diamond cubic Si (space group Fd-3m), complex of a Sb substitutional and the Si self-interstitial, total magnetic moment 0 μB for q = +3 and 1 μB for q = +2, metastable configuration at q = +2 / HISS (remark: the pair isn't bound at some charges; this method missed its lab check) / transition level above valence band (+3/+2) 0.42 eV / transition level below conduction band (+3/+2) 1.00 eV
rhombohedral BaTiO3 (space group R3m), Mn on Ba's site / DD-RSH-CAM (remark: less sure for a partly filled d or f shell; this method missed its lab check) / transition level above valence band (+1/0) 2.46 eV / transition level below conduction band (+1/0) 2.73 eV / transition level above valence band (0/-1) 4.05 eV / transition level below conduction band (0/-1) 1.15 eV